{"compound": "Rh2Sn", "space_group": "Pnma, no. 62", "system": "(110) facet, 6.7 Å thick film", "method": "PET-OMAD-S (machine-learned potential)", "surface energy per unit area [J m⁻²]": 1.68}
{"compound": "CoCu3Al4", "space_group": "P4/mmm, no. 123", "system": "(110) facet, 6.2 Å thick film", "method": "HSE", "remark": "doubtful: it includes the strain energy of another functional's geometry", "surface energy per unit area [J m⁻²]": 1.19}
{"compound": "Hg3ZnS4", "space_group": "Cm, no. 8", "system": "(010) facet, 6.1 Å thick film", "method": "HSE", "surface energy per unit area [J m⁻²]": 0.28}
{"compound": "AuCoS2", "space_group": "R-3m", "system": "(10-10) surface, 3.8 Å film", "method": "PBEsol+SOC", "surface energy per unit area [J m⁻²]": 0.88}
{"compound": "BaAu3Bi3", "space_group": "P6_3/m, no. 176", "system": "(0001) facet, 7.2 Å thick film", "method": "HSE", "remark": "doubtful: it includes the strain energy of another functional's geometry", "surface energy per unit area [J m⁻²]": 0.27}
{"compound": "alpha-BaCu2Se2", "system": "(001) facet, 21.3 Å thick film", "method": "PET-OMAD-S (machine-learned potential)", "surface energy per unit area [J m⁻²]": 0.62}
{"compound": "K4ZnSb2", "space_group": "R-3m, no. 166", "system": "(11-20) facet, 5.9 Å thick film", "method": "GGA-PBEsol", "surface energy per unit area [J m⁻²]": 0.22}
{"compound": "Ti4IrCo", "space_group": "P4/mmm, no. 123", "system": "(101) facet, 11.5 Å thick film", "method": "r2SCAN+rVV10", "remark": "doubtful: it includes the strain energy of another functional's geometry", "surface energy per unit area [J m⁻²]": 2.79}
{"compound": "Pb3ZnSTe3", "space_group": "Amm2", "system": "(110) surface, 10.3 Å film", "method": "PET-OMat-S (machine-learned potential)", "surface energy per unit area [J m⁻²]": 0.29}
{"compound": "HfCoAl", "space_group": "P-62m", "system": "(10-10) surface, 17.7 Å film", "method": "HSE", "remark": "doubtful: it includes the strain energy of another functional's geometry", "surface energy per unit area [J m⁻²]": 2.34}
{"compound": "TiIn2", "space_group": "Cmmm, no. 65", "system": "(100) facet, 6.3 Å thick film", "method": "r²SCAN", "surface energy per unit area [J m⁻²]": 1.05}
{"compound": "Ca6Zn5Ga", "space_group": "Cmmm", "system": "(010) surface, 7.6 Å film", "method": "r²SCAN", "surface energy per unit area [J m⁻²]": 0.77}
{"compound": "HfCo4Ge6", "space_group": "I-42m, no. 121", "system": "(001) facet, 8.5 Å thick film", "method": "MACE-MPA-0 (machine-learned potential)", "surface energy per unit area [J m⁻²]": 1.30}
{"compound": "Ta2PtAl3", "space_group": "P6_3/mmc, no. 194", "system": "(10-10) facet, 4.5 Å thick film", "method": "EAM (force field)", "surface energy per unit area [J m⁻²]": 1.31}
{"compound": "NiCu2Al2", "space_group": "Cm, no. 8", "system": "(010) facet, 3.5 Å thick film", "method": "vdW-DF3-opt2", "remark": "doubtful: it includes the strain energy of another functional's geometry", "surface energy per unit area [J m⁻²]": 1.80}
{"compound": "Ti4VGa5", "space_group": "P4/mmm", "system": "(110) surface, 7.7 Å film", "method": "LDA", "remark": "doubtful: it includes the strain energy of another functional's geometry", "surface energy per unit area [J m⁻²]": 1.81}